First-principles data

1. CoCu<sub>4</sub>Ni<sub>5</sub> (P4/mmm, tetragonal), -2.4% axial strain along [100] at fixed cross-section: r²SCAN calculated band gap E<sub>g</sub> 0.00 eV